DFT results

1. Zr3Zn2O (space group P4132): revTPSS total magnetic moment per atom 0.00 Bohr magnetons per atom
2. Fe5Ga2Si (space group P4/mmm): r2SCAN total magnetic moment per atom 0.00 Bohr magnetons per atom
3. half-Heusler TiNiSn: r2SCAN+rVV10 total magnetic moment per atom 0.00 Bohr magnetons per atom
4. Ti8N5 (space group C2/m): r2SCAN total magnetic moment per atom 0.00 Bohr magnetons per atom
5. CuGePS (space group Pca21): HSE06 total magnetic moment per atom 0.00 Bohr magnetons per atom
6. Y4ThN5 (space group I4/m): r2SCAN total magnetic moment per atom 0.00 Bohr magnetons per atom
7. Y5ScN6 (space group C2/m): r2SCAN total magnetic moment per atom 0.00 Bohr magnetons per atom
8. LiMnO(AsO4) (space group P-1): r2SCAN+U+rVV10 total magnetic moment per atom 0.00 Bohr magnetons per atom
9. Ca3Ni2Ge3 (space group Cmcm): PBEsol total magnetic moment per atom 0.00 Bohr magnetons per atom
10. Ca3La2Ag3VF18 (space group Pm): PBE0 total magnetic moment per atom 0.07 Bohr magnetons per atom
11. CoCu47Sn16 (space group Cm): r2SCAN total magnetic moment per atom 0.00 Bohr magnetons per atom
12. Ca(AsF6)2 (space group P-4m2): HSE06+D3 total magnetic moment per atom 0.00 Bohr magnetons per atom